Simulation summary

## Pt₂SnSi₂ [No. 194]
GGA-PBEsol results
DOS near EF (about ±0.4 eV): 0.304 states/eV per atom

## PdCuZnAl [P4mm]
GGA-PBEsol results
DOS near EF (about ±0.4 eV): 0.274 states/eV per atom

## Zr3Se2 [Fmmm]
OFR2 results
DOS near EF (about ±0.4 eV): 0.488 states/eV per atom

## Cr3Si [Pm-3n], Co substituting for Cr, 1 in 24
HLE17 results
DOS near EF (about ±0.4 eV): 0.871 states/eV per atom

## HfTiFeIr [No. 216]
SCAN+rVV10 results
DOS near EF (about ±0.4 eV): 0.461 states/eV per atom
spin polarisation in the vicinity of the Fermi level: 40.25 %
highest spin moment of any atom: 1.740 μB

## Sc₂Pt₅Ge [No. 55], gold substituting for platinum (site 2 of 3), 10% Au-doped
GGA-PBEsol results
DOS near EF (about ±0.4 eV): 0.481 states/eV per atom

## Co3Al2Si [P4/mmm], Sn substituting for Al, 1 in 8
GGA-PBEsol results
DOS near EF (about ±0.4 eV): 0.561 states/eV per atom
spin polarisation in the vicinity of the Fermi level: 2.15 %
total magnetic moment per cell: 1.403 μB
highest spin moment of any atom: 0.243 μB

## A15 Nb₃Al
GGA-PBEsol results
DOS near EF (about ±0.4 eV): 1.282 states/eV per atom

## Hf₂Ti₃Si₄ [No. 14]
HLE17 results
DOS near EF (about ±0.4 eV): 0.664 states/eV per atom

## ZrNb₂N₃ [No. 187]
HSEsol results
DOS near EF (about ±0.4 eV): 0.223 states/eV per atom

## Y₄CoGa₃ [No. 25], neutral gallium vacancy defect (site 1 of 3), 32-atom supercell
HISS results
DOS near EF (about ±0.4 eV): 0.616 states/eV per atom

## ScCo2NiC [P4/mmm], neutral C vacancy, 30-atom cell
GGA-PBEsol results
DOS near EF (about ±0.4 eV): 0.564 states/eV per atom

## Ge3Si7C2 [P3m1]
LDA results
DOS near EF (about ±0.4 eV): 0.119 states/eV per atom

## Sc₈Bi₃AsTe₄ [No. 166], iodine substituting for tellurium (site 1 of 2), 1 of 8 replaced
LDA results
DOS near EF (about ±0.4 eV): 0.557 states/eV per atom

## BaMn₂As₂O [No. 123], neutral arsenic vacancy defect, 24-atom supercell
HSE06 results
DOS near EF (about ±0.4 eV): 0.261 states/eV per atom
total magnetic moment per cell: 0.001 μB
highest spin moment of any atom: 3.957 μB

## Ti₈C₃P₂N₃ [No. 164], sulfur substituting for phosphorus, 25% S-doped
GGA-PBEsol results
DOS near EF (about ±0.4 eV): 0.323 states/eV per atom

## Ca₂RuIrSn₄ [No. 38], copper substituting for iridium, 1 of 4 replaced
r2SCAN+rVV10 results
DOS near EF (about ±0.4 eV): 0.422 states/eV per atom

## A15 V₃Ge, rhodium substituting for germanium, 1 of 8 replaced
HSE06 results
DOS near EF (about ±0.4 eV): 0.734 states/eV per atom

## MoP₂ [No. 36], vanadium substituting for molybdenum, 1 of 12 replaced
r²SCAN results
DOS near EF (about ±0.4 eV): 0.208 states/eV per atom

## Sn₃Ge₈C₃ [No. 8]
LDA results
DOS near EF (about ±0.4 eV): 0.134 states/eV per atom

## MoAs [No. 156]
HSE06 results
DOS near EF (about ±0.4 eV): 0.363 states/eV per atom

## Nb₃Mo₅ [No. 229], tin substituting for niobium, 1 of 12 replaced
HSE06 results
DOS near EF (about ±0.4 eV): 0.559 states/eV per atom

## Zr₄N₃ [No. 12], neutral nitrogen vacancy defect (site 2 of 2), 42-atom supercell
GGA-PBEsol results
DOS near EF (about ±0.4 eV): 0.404 states/eV per atom

## Pd₂AgZn [No. 225], iron substituting for palladium, 1 of 16 replaced
r2SCAN+rVV10 results
DOS near EF (about ±0.4 eV): 0.266 states/eV per atom
spin polarisation in the vicinity of the Fermi level: -9.58 %
total magnetic moment per cell: 2.819 μB
highest spin moment of any atom: 3.157 μB